HgCdZn2Te4 (space group P-4m2, No. 115) by PET-OMat-S (machine-learned potential) → c44 24.23 GPa, ν_H 0.304, aggregate compressional wave velocity V_P 3.170 km/s, shear sound speed (polycrystalline) 1.681 km/s, Debye temperature from elastic wave velocities 174.5 K